Computed values

| crystal | space group | theory | result |
|---|---|---|---|
| B31 NiSi | - | r2SCAN meta-GGA | average atomic basin volume of nickel from Bader analysis 12.0 Å^3; average atomic basin volume of silicon from Bader analysis 11.8 Å^3 |
| Cu15 Pt1 Zn4 | No. 123 | r2SCAN meta-GGA | average atomic basin volume of platinum from Bader analysis 17.6 Å^3; average atomic basin volume of copper from Bader analysis 11.8 Å^3; average atomic basin volume of zinc from Bader analysis 11.7 Å^3 |
| Ga4 Pt1 Rh2 Ru1 | No. 166 | r2SCAN meta-GGA | average atomic basin volume of ruthenium from Bader analysis 16.5 Å^3; average atomic basin volume of rhodium from Bader analysis 16.1 Å^3; average atomic basin volume of platinum from Bader analysis 18.6 Å^3; average atomic basin volume of gallium from Bader analysis 10.8 Å^3 |
| Ag2 Cr1 S6 V2 | No. 12 | r2SCAN meta-GGA | average atomic basin volume of silver from Bader analysis 26.2 Å^3; average atomic basin volume of chromium from Bader analysis 9.3 Å^3; average atomic basin volume of vanadium from Bader analysis 9.1 Å^3; average atomic basin volume of sulfur from Bader analysis 23.2 Å^3 |